Computed values

We ran DFT-r2SCAN on Si at the Σ9 (114)[1-10] symmetric tilt grain boundary in fcc Ir (substituting for Ir, 3.19 solute atoms per nm²) (remark: a lower structure may exist) and found that its closest Si-Ir approach is 2.43 Å, its nearest-neighbour Si–Si spacing (minimum) is 2.72 Å, its Q_Bader of solute Si is 1.54 e and its solute-induced expansion normal to the boundary (relative to the clean boundary) is -0.11 Å.